| compound | case | method | remark | Ta 4f XPS binding energy difference (solid vs. Fermi level minus gas-phase TaF5 vs. vacuum level) [eV] | XPS binding-energy shift of Ta 4f referenced to the average line in the electrode's interior [eV] |
|---|---|---|---|---|---|
| monoclinic HfO2(001) between TaN(001) electrodes | Ta atom (bonded to 1 O at 2.21 Å, 5 N at 2.22 to 2.32 Å and 1 Ta at 2.78 Å; in the electrode's outer plane) in a stack | r2SCAN ΔSCF | atoms' shifts narrowly missed their lab check; one small model of the interface; the stack has a lower, rebuilt form | -11.73 | 0.21 |